Calculated properties

Within hybrid DFT (HSE06), monoclinic La5Sn2O12 (C2/m) is found to have a maximum magnitude of the atomic-sphere moment μ(O) of 0.22 μB.

Within hybrid DFT (HSE06), monoclinic VSb3(PO4)4 (Pm) is found to have a maximum magnitude of the atomic-sphere moment μ(V) of 1.50 μB.

monoclinic KPb2UCl8 (P2/m) was studied in hybrid DFT (HSE06), where its maximum magnitude of the atomic-sphere moment μ(U) equals 2.72 μB.

Within hybrid DFT (HSE06), alpha-copper molybdate (P-1) is found to have a maximum magnitude of the atomic-sphere moment μ(Cu) of 0.78 μB.

Within hybrid DFT (HSE06), C18H14CuN8O8S2 (P-1) is found to have a maximum magnitude of the atomic-sphere moment μ(Cu) of 0.74 μB.

Within hybrid DFT (HSE06), monoclinic Na5Nb2F13 (C2/m) is found to have a maximum magnitude of the atomic-sphere moment μ(Nb) of 0.51 μB.

tetragonal CuCo2F6 (P42/mnm) was studied in hybrid DFT (HSE06), where its maximum magnitude of the atomic-sphere moment μ(Co) equals 2.63 μB and its maximum magnitude of the atomic-sphere moment μ(Cu) equals 0.83 μB.

cubic Ba2GaUO6 (Fm-3m) was studied in hybrid DFT (HSE06), where its maximum magnitude of the atomic-sphere moment μ(U) equals 0.87 μB.

Within hybrid DFT (HSE06), orthorhombic RuTa3Se8 (Imm2) is found to have a maximum magnitude of the atomic-sphere moment μ(Ta) of 0.40 μB.

Within hybrid DFT (HSE06), C22H28CuN2O10 (P-1) is found to have a maximum magnitude of the atomic-sphere moment μ(Cu) of 0.76 μB.

Tl2CuMnBr5 (Cmc21) was studied in hybrid DFT (HSE06), where its maximum magnitude of the atomic-sphere moment μ(Mn) equals 4.56 μB.

Within hybrid DFT (HSE06), BaTi8O16 (P-1) is found to have a maximum magnitude of the atomic-sphere moment μ(Ti) of 0.59 μB.

monoclinic In4CrCl7 (C2/m) was studied in hybrid DFT (HSE06), where its maximum magnitude of the atomic-sphere moment μ(Cr) equals 3.16 μB.

Within hybrid DFT (HSE06), rhombohedral Fe2Sn(PO4)3 (R-3c) is found to have a maximum magnitude of the atomic-sphere moment μ(Fe) of 4.03 μB and a maximum magnitude of the atomic-sphere moment μ(Sn) of 0.22 μB.

Within hybrid DFT (HSE06), Ni13Al4Sb2Si2O28 (C2/m) is found to have a maximum magnitude of the atomic-sphere moment μ(Ni) of 1.74 μB and a maximum magnitude of the atomic-sphere moment μ(O) of 0.13 μB.

orthorhombic CoMoSeO6 (P21212) was studied in hybrid DFT (HSE06), where its maximum magnitude of the atomic-sphere moment μ(Co) equals 2.62 μB.